According to DFT-HSE06, a tetragonal ZrNb₄Mn₅(101) slab in P4/mmm (9.0 Å film) has a work function of 3.8 eV.
At the HSE12+SOC level, a monoclinic SrInClBr₂(010) slab in P2₁/m (9.4 Å film) shows a calculated smallest direct gap of 4.500 eV.
At the DFT-r2SCAN level, a monoclinic KAsF₆(010) slab in C2/m (7.7 Å film) shows a calculated smallest direct gap of 6.791 eV.
At the DFT (LDA) level, a cubic Pd₂ZnIn(110) slab in Fm3̄m (4.4 Å film) shows a density of states within about 0.2 eV of the Fermi level of 0.449 states/eV per atom.
According to mBEEF, orthorhombic Nb₃Co₂RuSi₃ in Amm2 (remark: doubtful: it includes the strain energy of another functional's geometry) has an energy of mixing from NbRuSi and NbCoSi in the P-62m structure of -3.097 meV/atom.
At the HSE03 level, a tetragonal Hf₅C₄N(100) slab in I4/m (10.9 Å film) (remark: doubtful: it includes the strain energy of another functional's geometry) shows a surface energy of 2.4 J/m2.
According to vdW-DF, an orthorhombic MgHgS₂(010) slab in Pmc2₁ (14.0 Å film) (remark: doubtful: it includes the strain energy of another functional's geometry) has a surface energy of 0.4 J/m2.
According to DFT-r2SCAN, orthorhombic NbPt₇ in Fmmm has a density of states within about 0.4 eV of the Fermi level of 0.851 states/eV per atom.